crystal	method	remark	log₁₀ solute diffusivity (cm²/s)
Au-doped Cu (dilute limit, −1.5 GPa, 410 °C)	PBEsol barriers and modes in the five-frequency model	positive pressure is hydrostatic tension	-17.40
Sb in Cu at 800 °C and −0.5 GPa	PBEsol barriers and modes in the five-frequency model	positive pressure is hydrostatic tension	-10.13
Nb in Cu at 565 °C and −1.5 GPa	PBEsol barriers and modes in the five-frequency model	positive pressure is hydrostatic tension	-13.89